First-principles data

We ran DFT-r2SCAN on B substituting for Si at the coincidence interface of tetragonal MoSi2(110) with Ru(0001) (ground-state site, 1 solute atom / 1.24 nm², 7:19 surface-cell match, in-plane rotation 4.2°, strain in Ru 1.6% and 1.3%) (remark: an idealized interface, with no sites tried inside the Ru) and found that its shortest B-Ru distance from the solute is 2.07 Å, its shortest B-Si distance from the solute is 2.28 Å, its shortest B-Mo distance from the solute is 2.28 Å, its atoms-in-molecules (AIM) charge of the B solute atom is -0.49 e and its Voronoi volume of the B solute is 11.3 Å³.